Computed values

Crystal  Symmetry  Case  Theory  Bond length C-C (at the defect) [Å]  Net spin moment [μB]
4H-SiC  P63mc  Ga on Si's site next to interstitial C, 4H polytype, charge +1, Cs symmetry  DFT-r2SCAN  1.251  0